bare Rh(111) slab, surface Rh atom (bonded to H and 9 Rh; level with the adsorbate-free surface's top heavy atom; one of 7 alike) beside the adsorbed product of the step SiH3* → SiH2* + H* (earlier: SiH4 dissociates at its bond to H), surface coverage 1.01 nm⁻² / RPBE ΔSCF on r2SCAN+rVV10 geometries (remark: its lab check passed, but had no case like this; two H had left the Si atom beforehand, which the equation doesn't show; the product may have lower forms) / core-level Rh 3d5/2 binding energy (from the Fermi level, calibrated to one measured line) 306.84 eV / core-level Rh 3d5/2 binding-energy shift (relative to the substrate's own line) -0.38 eV